Simulation summary

r2SCAN predicts that WLa2BaO7 in P2_1/c has a highest polar longitudinal optical phonon frequency of 791 cm-1.

r2SCAN and HSE06 gives double perovskite RuLa2NaO6 a highest polar longitudinal optical phonon frequency of 682 cm-1.